Simulation summary

cubic RbVN2 (space group Fd-3m), neutral missing vanadium atom, cell size N_atoms = 32 by AM05 (remark: doubtful) => net spin moment of the cell 0.330 μB, largest spin moment on one atom 0.033 μB
(101) tetragonal YRhPO surface (space group P4/nmm), 10.5 Å thick film by N12 => work function 4.17 eV
monoclinic Al6AsSb5 (space group C2) by optB88-vdW => computed widest gap near the Fermi level 1.138 eV, computed gap between filled and empty levels 1.138 eV
orthorhombic NaCaClBr2 (space group Cmcm), selenium dopant on a bromine site, 1 out of 12 by SCAN0 (remark: doubtful) => computed widest gap near the Fermi level 3.406 eV
(110) orthorhombic ordered Mg0.25Zn0.75O surface (space group Cmcm), 11.0 Å thick film by HSE12s (remark: doubtful: it includes the strain energy of another functional's geometry) => surface energy 0.86 J/m2
triclinic AgGaP2Se5S (space group P1) by r²SCAN+D3(BJ) => onset of strong absorption (10 per μm) 2.413 eV, reflectance at 589 nm 29.52 %, refractive index at 589 nm 3.363, extinction coefficient at 589 nm 0.227, refractive index at 193 nm 2.460, extinction coefficient at 193 nm 1.819
rhombohedral Hf5ZrVN7 (space group R3m), carbon dopant on a nitrogen site (site 5 of 7), 14.3% C substitution by GGA-PBEsol (remark: not the ground state; doubtful) => density of states within about 0.4 eV of the Fermi level 0.406 states/eV per atom
(001) tetragonal MgZrSb surface (space group I4/mmm), 14.7 Å thick film by HSE => computed band gap 0.00 eV
Ag3CuO2 (space group R-3m), S substituting for O, 1 in 8 by HSE => computed widest gap near the Fermi level 1.410 eV, computed gap between filled and empty levels 1.410 eV
monoclinic In3GaAl6As6Sb4 (space group C2) by HSE => volume 27.0 Å³/atom
CoAl2 (space group P4/mmm), Cd substituting for Al, 1 in 16 by r²SCAN+SOC => density of states within about 0.4 eV of the Fermi level 0.392 states/eV per atom
Zr2SbP (space group P63/mmc) by r²SCAN => volume 21.3 Å³/atom